Computed values

GGA-PBEsol run on MgZnGeSe₃S [P1] finished: static dielectric constant = 10
HSE06 run on SnS2 [I-42d] (remark: doubtful: it includes the strain energy of another functional's geometry) finished: formation energy = -0.4 eV/atom; vs experiment: SnS2 (P-3m1): formation enthalpy -153.6 kJ/mol (298 K)